First-principles data

PBEsol on r2SCAN geometries run on Rh (#225), silicon on the rhodium sublattice at the γus configuration for (111) slip by 1/6[11-2] (remark: not checked against measurements) finished: ΔE_seg (site adjacent to the fault plane, nearest position, negative = segregation favored) = -0.146 eV
PBEsol on r2SCAN geometries run on CdSe (#186), Fe substituting for Cd at the I2 intrinsic stacking fault on (0001), defect charge of +1 (remark: not checked against measurements) finished: dopant segregation energy at the site closest to the fault plane, taken from the side of the polar fault with the lower dopant energy, negative values meaning segregation is favored = 0.030 eV, minimum segregation energy over sites near the planar fault, for the side of the polar fault on which the defect has the lower energy, negative if bound to the fault = 0.012 eV
PBEsol on r2SCAN geometries run on RuAl (#221), Cu substituting for Ru at the (112) antiphase boundary, displacement vector 1/2[11-1], after lateral displacement from the ideal structure (remark: not checked against measurements) finished: ΔE_seg (site adjacent to the fault plane, nearest position, negative = segregation favored) = 0.106 eV
PBEsol on r2SCAN geometries run on NiAl (#221), Ti substituting for Al at the (112) antiphase boundary, 1/2[11-1] translation across the fault plane (remark: not checked against measurements) finished: ΔE_seg (site adjacent to the fault plane, nearest position, negative = segregation favored) = -0.202 eV
r2SCAN meta-GGA run on Ir (#225), Re_Ir at the (111) intrinsic stacking fault (remark: not checked against measurements) finished: ΔE_seg (site adjacent to the fault plane, nearest position, negative = segregation favored) = -0.205 eV
PBEsol on r2SCAN geometries run on GaN (#216), Se_N at the (111) intrinsic stacking fault, defect charge of +1 (remark: not checked against measurements) finished: dopant segregation energy at the site closest to the fault plane, taken from the side of the polar fault with the lower dopant energy, negative values meaning segregation is favored = 0.159 eV, minimum segregation energy over sites near the planar fault, for the side of the polar fault on which the defect has the lower energy, negative if bound to the fault = -0.032 eV
BEEF-vdW on rescaled rev-vdW-DF2 geometries run on In in place of one Ni atom 0.7 Å below the Ni-terminated δ-Ni2Si(100) surface, axes b < a < c, In relaxes off the site (remark: the same calculation in rev-vdW-DF2 missed its lab check on pure metals; reference state: a host atom moved far off its site) finished: solute segregation energy (zero at the corresponding site 3.8 Å deep, negative where this site is more stable) = -2.65 eV
PBEsol on r2SCAN geometries run on InAs (#216), Zn substituting for In at the (110) antiphase boundary, after a lateral shift from the ideal structure, charge state -1 (remark: not checked against measurements) finished: ΔE_seg (site adjacent to the fault plane, nearest position, negative = segregation favored) = 0.082 eV, ΔE_seg (most favorable site near the fault, negative = segregation favored) = -0.018 eV
PBEsol on r2SCAN geometries run on SiC (#216), Si-site C at the (111) ESF, defect charge of 0 (remark: not checked against measurements) finished: ΔE_seg (site adjacent to the fault plane, nearest position, negative = segregation favored) = -0.013 eV, ΔE_seg (most favorable site near the fault, negative = segregation favored) = -0.024 eV
r2SCAN meta-GGA run on WSi₂ (#139), Si_W at the (110) stacking fault, 1/4[1-11] translation across the fault plane (remark: not checked against measurements; the reference site may not be converged) finished: ΔE_seg (site adjacent to the fault plane, nearest position, negative = segregation favored) = -0.735 eV
PBEsol on r2SCAN geometries run on InN (P63mc), C on In's site at the inversion domain boundary of the type IDB* on (10-10), charge +1 (remark: not checked against measurements) finished: ΔE_seg (site adjacent to the fault plane, nearest position, negative = segregation favored) = -0.215 eV
RPBE on r2SCAN geometries run on Mo (#229), rhenium on the molybdenum sublattice at the γus configuration for (110) slip by 1/2[1-11] (remark: not checked against measurements) finished: ΔE_seg (site adjacent to the fault plane, nearest position, negative = segregation favored) = -0.117 eV
r2SCAN meta-GGA run on Cu (Fm-3m), Hf on Cu's site at the intrinsic stacking fault on (111) (remark: not checked against measurements) finished: ΔE_seg (site adjacent to the fault plane, nearest position, negative = segregation favored) = -0.035 eV
RPBE on rescaled rev-vdW-DF2 geometries run on Cu_Co in CoSi(100) (Co/Si-terminated, site depth 3.0 Å) (remark: the same calculation in rev-vdW-DF2 missed its lab check on pure metals) finished: solute segregation energy (zero at the corresponding site 4.3 Å deep, negative where this site is more stable) = -0.13 eV
PBEsol on r2SCAN geometries run on MoSi₂ (#139), P_Si at the (110) stacking fault, 1/4[1-11] translation across the fault plane (remark: not checked against measurements) finished: ΔE_seg (site adjacent to the fault plane, nearest position, negative = segregation favored) = 0.182 eV, ΔE_seg (most favorable site near the fault, negative = segregation favored) = 0.045 eV
PBEsol on rescaled r2SCAN geometries (VASP) run on AlP (#216), Tl_Al at the (111) intrinsic stacking fault, defect charge of 0 (remark: not checked against measurements) finished: ΔE_seg (site adjacent to the fault plane, nearest position, negative = segregation favored) = -0.002 eV, ΔE_seg (most favorable site near the fault, negative = segregation favored) = -0.018 eV
PBEsol on r2SCAN geometries run on Ru (P63/mmc), Hf on Ru's site at the coherent twin boundary on (10-12) (remark: not checked against measurements) finished: ΔE_seg (smaller-volume site in the fault plane, negative = segregation favored) = 0.242 eV, ΔE_seg (most favorable site near the fault, negative = segregation favored) = -0.946 eV
PBEsol on r2SCAN geometries run on CdTe (#216), Te vacancy at the (111) intrinsic stacking fault, defect charge of 0 (remark: not checked against measurements) finished: ΔE_seg (site adjacent to the fault plane, nearest position, negative = segregation favored) = -0.012 eV
r2SCAN+rVV10 on rescaled rev-vdW-DF2 geometries run on C_Si defect 2.1 Å beneath the Sc-terminated (010) surface of ScSi, axes c < a < b (remark: the same calculation in rev-vdW-DF2 missed its lab check on pure metals; reference state: run without spin, though it may be magnetic) finished: solute segregation energy (zero at the corresponding site 5.4 Å deep, negative where this site is more stable) = 0.00 eV
PBEsol on r2SCAN geometries run on Ti (#194), Ge substituting for Ti at the I2 intrinsic stacking fault on (0001) (remark: not checked against measurements) finished: ΔE_seg (site adjacent to the fault plane, nearest position, negative = segregation favored) = -0.313 eV
PBEsol on rescaled r2SCAN geometries (VASP) run on C (#227), Tl_C at the (111) intrinsic stacking fault, defect charge of -1 (remark: not checked against measurements) finished: ΔE_seg (site adjacent to the fault plane, nearest position, negative = segregation favored) = -1.056 eV
PBEsol on rescaled r2SCAN geometries (VASP) run on Al (#225), Pd_Al at the (111) intrinsic stacking fault (remark: not checked against measurements) finished: ΔE_seg (site adjacent to the fault plane, nearest position, negative = segregation favored) = 0.061 eV, ΔE_seg (most favorable site near the fault, negative = segregation favored) = -0.047 eV
r2SCAN+rVV10 on rescaled rev-vdW-DF2 geometries run on substitutional Ge on the Rh site 0.5 Å below the Si-terminated (011) surface of MnP-type RhSi, off-site relaxation of Ge, indices for a cell with b < a < c (remark: the same calculation in rev-vdW-DF2 missed its lab check on pure metals; metastable, as the impurity lies lower away from the site; reference state: a whole plane shifted sideways, so it may depend on the slab's size; reference state: metastable, as a structure with a displaced host atom lies lower) finished: solute segregation energy (zero at the corresponding site 3.3 Å deep, negative where this site is more stable) = -1.11 eV
PBEsol on r2SCAN geometries run on AlSb (#216), H interstitial at the (111) intrinsic stacking fault, defect charge of +1 (remark: not checked against measurements) finished: minimum segregation energy over sites in the planar fault, for the side of the polar fault on which the defect has the lower energy, negative if bound to the fault = -0.034 eV
HSE06 on r2SCAN geometries (VASP) run on Ge (#194), Bi_Ge at the (0001) I3 (T2) stacking fault, defect charge of +1 (remark: not checked against measurements) finished: ΔE_seg (site adjacent to the fault plane, nearest position, negative = segregation favored) = -0.003 eV
r2SCAN meta-GGA run on ZnTe (F-43m), interstitial Li at the intrinsic stacking fault on (111), charge +1 (remark: not checked against measurements) finished: minimum segregation energy over sites in the planar fault, for the side of the polar fault on which the defect has the lower energy, negative if bound to the fault = -0.035 eV
PBEsol on r2SCAN geometries run on ZnO (#186), Sb solute atom at an O lattice site near the I1 SF on (0001), defect charge of -1 (remark: not checked against measurements) finished: dopant segregation energy at the site closest to the fault plane, taken from the side of the polar fault with the lower dopant energy, negative values meaning segregation is favored = -0.043 eV, minimum segregation energy over sites near the planar fault, for the side of the polar fault on which the defect has the lower energy, negative if bound to the fault = -0.063 eV
HSE06 on r2SCAN geometries (VASP) run on Si (#227), hydrogen interstitial at a coherent twin boundary (CTB) lying on (111), defect charge of +1 (remark: not checked against measurements) finished: minimum segregation energy over the fault sites (E_seg < 0 when bound) = -0.051 eV
r2SCAN meta-GGA run on Au (#225), lanthanum on the gold sublattice at the γus configuration for (111) slip by 1/6[11-2] (remark: not checked against measurements) finished: ΔE_seg (site adjacent to the fault plane, nearest position, negative = segregation favored) = -0.256 eV, change in fault energy per 1% of sites, estimated for a dilute random solid solution = -7.0 mJ/m²
rev-vdW-DF2 run on Ru_Al in CoAl(110) (Al/Co-terminated, site depth 2.1 Å) (remark: this method missed its lab check on pure metals; magnetic, but relaxed without spin; reference state: magnetic, but relaxed without spin) finished: solute segregation energy (zero at the corresponding site 4.1 Å deep, negative where this site is more stable) = -0.43 eV
r2SCAN meta-GGA run on Zr (P63/mmc), Ir on Zr's site at the I2 stacking fault on (0001) (remark: not checked against measurements; the reference site may not be converged; a lower structure may be missing) finished: ΔE_seg (site adjacent to the fault plane, nearest position, negative = segregation favored) = -0.220 eV, ΔE_seg (most favorable site near the fault, negative = segregation favored) = -0.396 eV
RPBE on r2SCAN geometries run on Hf (#194), Te substituting for Hf at the I2 intrinsic stacking fault on (0001) (remark: not checked against measurements) finished: ΔE_seg (site adjacent to the fault plane, nearest position, negative = segregation favored) = -0.555 eV